DFT results

We ran hybrid DFT (HSE06) on Va_{Ge}⁰ (site 2 of 7) in monoclinic ordered Sn₀.₃₇₅Ge₀.₄₃₇₅Si₀.₁₈₇₅ (space group Pm) (32-atom host supercell) and found that its calculated energy separation between the highest filled and lowest empty states is 0.000 eV.
We ran DFT (PBEsol) on Bi substituting for Sb in SbAlTe3 (space group P-1) (1 in 6) and found that its calculated energy separation between the highest filled and lowest empty states is 0.000 eV.
When Ir_{Ru} in rhombohedral Ca₂LaRuO₆ (space group R3̄) (site fraction 1/4) is calculated with hybrid DFT (HSE06), the calculated energy separation between the highest filled and lowest empty states is 1.233 eV, the net μ_spin per cell is 11 μB and the maximum site-projected spin moment is 2.217 μB.
When Cu4Hf3Sn4 (space group I-42m) is calculated with DFT (r2SCAN), the calculated energy separation between the highest filled and lowest empty states is 0.000 eV.
When As_{N} in pyrite-type PdN₂ (site fraction 1/32) is calculated with DFT (PBEsol), the calculated energy separation between the highest filled and lowest empty states is 0.000 eV.
We ran HISS on Sn_{S} in chalcopyrite AgAlS₂ (with 5% tin) and found that its calculated energy separation between the highest filled and lowest empty states is 1.318 eV.
When Al_{Pb} in cubic TiPdPb (space group F4̄3m) (site fraction 1/8) is calculated with DD-r2SCANH, the calculated energy separation between the highest filled and lowest empty states is 0.000 eV.
We ran hybrid DFT (HSE06) on Va_{Sn}⁰ (next to 4 Si) in orthorhombic SnGe₂Si₄ (space group Imm2) (28-atom host supercell) (remark: doubtful: a label or description may not fit the structure that was computed) and found that its calculated energy separation between the highest filled and lowest empty states is 0.000 eV.
We ran hybrid DFT (HSE06) on Br_{S} (next to 2 Th) in triclinic Cs₂ThH₂S₄ (space group P1̄) (site fraction 1/16) and found that its calculated energy separation between the highest filled and lowest empty states is 0.511 eV and its maximum site-projected spin moment is 0.169 μB.
We ran DFT (PBEsol) on In4Al4P5Sb3 (space group Pm) and found that its calculated energy separation between the highest filled and lowest empty states is 0.189 eV.
We ran hybrid DFT (HSE06) on Li_{Mg} in monoclinic ordered Cs₀.₅K₁.₅MgPb (space group Pm) (site fraction 1/8) (remark: doubtful: the step to a band edge, which was taken from another method's bands, may not hold here) and found that its calculated energy separation between the highest filled and lowest empty states is 0.000 eV.
When Cl_{S} in rhombohedral ordered Cd₀.₅Hg₀.₅S₀.₂₅Te₀.₇₅ (space group R3m) (site fraction 1/4) is calculated with DFT (PBEsol), the calculated energy separation between the highest filled and lowest empty states is 0.000 eV.
When triclinic Nb₃Se₅ (space group P1) is calculated with HSEsol, the calculated energy separation between the highest filled and lowest empty states is 0.000 eV.
We ran DD-RSH-CAM on Cr_{Nb} in ferroelectric LiNbO₃ (site fraction 1/8) and found that its calculated energy separation between the highest filled and lowest empty states is 3.569 eV, its net μ_spin per cell is 1 μB and its maximum site-projected spin moment is 1.322 μB.
We ran CAM-B3LYP on Cu_{Mo} in scheelite-type SrMoO₄ (space group I4₁/a) (site fraction 1/4) and found that its calculated energy separation between the highest filled and lowest empty states is 5.624 eV, its net μ_spin per cell is 5 μB and its maximum site-projected spin moment is 0.879 μB.
When Va_{Sn}⁰ in triclinic SnGe₆ (space group P1̄) (28-atom host supercell) is calculated with GFN1-xTB (tight binding), the calculated energy separation between the highest filled and lowest empty states is 0.000 eV.